Task: estimate the rev-vdW-DF2 result for the Br-transfer step from adsorbed WOBr<sub>2</sub> to the W(110) surface, WOBr<sub>2</sub>* → WOBr* + Br* (remark: this method puts whole depositions too far uphill).
Answer: ΔE<sub>r</sub> (each adsorbed species calculated separately) -1.02 eV

Q: What does rev-vdW-DF2 give for the H-transfer step from adsorbed CH<sub>2</sub>OH to the Ir(211) surface, CH<sub>2</sub>OH* → HCHO* + H* (remark: not checked against measurements)?
A: The ΔE<sub>r</sub> (each adsorbed species calculated separately) is -0.47 eV.

Q: What does RPBE//rev-vdW-DF2 give for the F-transfer step from adsorbed MoO<sub>2</sub>F to the Mo(111) surface, MoO<sub>2</sub>F* → MoO<sub>2</sub>* + F* (remark: this method puts whole depositions too far uphill)?
A: The ΔE<sub>r</sub> (each adsorbed species calculated separately) is 0.10 eV.

Task: estimate the r2SCAN+rVV10 result for the reaction Mo(CO)6 → MoC6O6(NH2)* (in which the surface's Si-N bond parts, with what it took from the surface in brackets) at a full inhibitor layer of trichloro(propyl)silane (bound by Si(nPr)Cl3 + H* → SiC3H7Cl2* + HCl; 2.6 per nm²) on a-Si<sub>3</sub>N<sub>4</sub> slab terminated by NH<sub>2</sub> (4.3 nm⁻²) and NH (4.3 nm⁻²) (1.16 nm² of surface per supercell) (remark: not checked against measurements; its edge-sharing tetrahedra may be unusually reactive; one patch of a glass that a learned potential made; the slab has a lower form).
Answer: ΔE<sub>rxn</sub> (separated reactants → adsorbed products) 1.28 eV

Q: What does HSE06-D3(BJ)//r2SCAN+rVV10 give for the reaction Cl* + H* → HCl(g) (recombinative desorption) at neighbouring atoms of two dimers in one row (Si-Cl and Si-H) on otherwise clean Si(001)-2×1, with one As atom as the first atom's partner in its dimer (2.36 nm² cell) (remark: not checked against measurements)?
A: The ΔE to the non-interacting products (reaction energy) is 2.95 eV, the E<sub>rxn</sub>, adsorbed final state, no desorption is 2.99 eV and the energy of desorption of the gaseous product is -0.05 eV.

Q: What does RPBE//rev-vdW-DF2 give for scission of chemisorbed Rh(C<sub>2</sub>H<sub>5</sub>) into adsorbed Rh and adsorbed C<sub>2</sub>H<sub>5</sub> on Al/Rh-terminated RhAl(110) (remark: this method puts whole depositions too far uphill)?
A: The ΔE<sub>r</sub> (each adsorbed species calculated separately) is 0.48 eV.

Task: estimate the r2SCAN+rVV10 result for the ligand transfer O* + SF4 → O-SF3* + F*, which hands F to a top In atom (originally bonded to 5 O) on bare (111) facet of bixbyite-structured In<sub>2</sub>O<sub>3</sub> (periodic surface cell, 1.78 nm² in area) (remark: not checked against measurements; other bonds change too; the ligand ends on another atom).
Answer: E(product) − E(separated reactants) -2.69 eV

Q: What does ωB97M-V//r2SCAN+rVV10 with a CCSD(T) cluster correction give for the etch step (*Si)SiH(OH)2 → *SiH + Si(OH)2(g) (Si(OH)2 leaving) on Si(111) terminated with one H per outermost Si atom (periodic surface cell, 1.15 nm² in area) (remark: not checked against measurements)?
A: The energy of reaction to the adsorbed products, desorption energy not included is 1.42 eV.